{"formula": "CuBiO2", "sg": "Immm", "xc": "r2SCAN+rVV10", "computed E_g [eV]": 0.76}
{"formula": "ZrMn4In", "sg": "F-43m", "case": "spins tetrahedral", "xc": "HSEsol", "computed E_g [eV]": 0.00}
{"formula": "Ba2Zn2PAsO", "sg": "Cm", "xc": "HSE06", "computed E_g [eV]": 1.60}
{"formula": "α-magnesium dihydride", "sg": "P4_2/mnm", "xc": "PBE0", "computed E_g [eV]": 5.60}
{"formula": "RuI3", "sg": "R-3", "xc": "vdW-DF-cx", "computed E_g [eV]": 0.00}
{"formula": "C2H7N3S2", "sg": "P-1", "case": "at 2 GPa", "xc": "HSE06+D3(BJ)", "computed E_g [eV]": 2.38}
{"formula": "AlN", "sg": "F-43m", "case": "+3% shear strain between [110] and [001]", "xc": "DD-RSH-CAM", "computed E_g [eV]": 5.33, "experiment": "unstrained AlN (zincblende, F-43m): band gap = 5.34 eV"}
{"formula": "zinc fluorotitanate", "sg": "Fm-3m", "case": "at 16 GPa", "xc": "GW (G0W0@r2SCAN)", "computed E_g [eV]": 8.46}
{"formula": "Mg3ZnSe2Te2", "sg": "R3m", "xc": "MN12-SX", "computed E_g [eV]": 2.24}
{"formula": "SrCaCu2O4", "sg": "I4/mmm", "xc": "HSE12", "computed E_g [eV]": 0.00}
{"formula": "CsAsCl6", "sg": "R-3m", "xc": "LDA", "computed E_g [eV]": 0.83}
{"formula": "POBr3", "sg": "Aem2", "xc": "HSE06+D3", "computed E_g [eV]": 4.64}
{"formula": "Pb3Sn2HgS6", "sg": "C2/m", "case": "on the lattice of Pb3Sn2HgSe6", "xc": "HSE12", "computed E_g [eV]": 1.27}
{"formula": "Zr2Ni12Si7", "sg": "P-3", "case": "-3.6% biaxial strain in the (11-20) plane", "xc": "rMS-RPBEl", "computed E_g [eV]": 0.00}
{"formula": "ordered Hf0.5Ti1.5Sn", "sg": "P-3m1", "case": "P-3m1 order with 43% unlike pairs", "xc": "optB88-vdW", "computed E_g [eV]": 0.00}
{"formula": "CoCuSn6", "sg": "R-3", "xc": "HSE06", "computed E_g [eV]": 0.00}
{"formula": "NaLiRu2O6", "sg": "C2", "xc": "PBEsol", "computed E_g [eV]": 0.00}
{"formula": "C18H16N2O4", "sg": "P-1", "case": "at 1.5 GPa", "xc": "rVV10", "computed E_g [eV]": 2.37}
{"formula": "CoGaGe", "sg": "P4/nmm", "case": "+2.4% biaxial strain in the (001) plane, other dimensions held", "xc": "rSCAN", "computed E_g [eV]": 0.00}
{"formula": "MgPb3TeSe3", "sg": "P1", "case": "on the lattice of MgCd3TeSe3", "xc": "PBE0", "remark": "doubtful: the step to a band edge, which was taken from another method's bands, may not hold here", "computed E_g [eV]": 1.01}
{"formula": "CSi3", "sg": "P3m1", "xc": "HSE06", "computed E_g [eV]": 0.00}
{"formula": "Au2Ni2TeO6", "sg": "C2/m", "xc": "HSE06", "remark": "not the ground state; doubtful", "computed E_g [eV]": 0.85}
{"formula": "Ni4AgSe8", "sg": "F-43m", "case": "+2.4% uniaxial strain along [111]", "xc": "LDA", "computed E_g [eV]": 0.00}
{"formula": "Cu2SiSe3", "sg": "Cc", "case": "+4.5% biaxial strain in the (100) plane", "xc": "HSE06", "computed E_g [eV]": 1.08}
{"formula": "CSi7", "sg": "I-42m", "xc": "PBEsol", "computed E_g [eV]": 0.26}
{"formula": "YRhH6", "sg": "R-3m", "xc": "HSE06", "computed E_g [eV]": 1.91}
{"formula": "antimony selenide bromide", "sg": "P3m1", "case": "P3m1 order with 25% unlike pairs", "xc": "HSE06+D3(BJ)", "computed E_g [eV]": 0.00, "experiment": "SbSeBr (SbSI type, Pnma): band gap = 1.84 eV"}
{"formula": "PbZn4Se2Te3", "sg": "I-4m2", "xc": "PBEsol", "computed E_g [eV]": 0.70}
{"formula": "CaAg6Ga2", "sg": "P4/mmm", "xc": "r2SCAN+SOC", "computed E_g [eV]": 0.00}
{"formula": "Pb4Zn4S7Se", "sg": "P3m1", "xc": "rev-vdW-DF2", "computed E_g [eV]": 0.00}
{"formula": "In3Al3N5Sb", "sg": "P3m1", "xc": "PBEsol", "computed E_g [eV]": 0.00}
{"formula": "HfPtNi4", "sg": "F-43m", "xc": "PBEsol+DMFT", "computed E_g [eV]": 0.00}